Computed values

We ran r2SCAN meta-GGA on Ca$_{2}$Ni$_{3}$B$_{6}$ (space group Cmmm) and found that its Ca 3d contribution to N(E$_{F}$) in states per eV per Ca atom is 0.16, its Ni 3d contribution to N(E$_{F}$) in states per eV per Ni atom is 0.35 and its B 2p contribution to N(E$_{F}$) in states per eV per B atom is 0.21.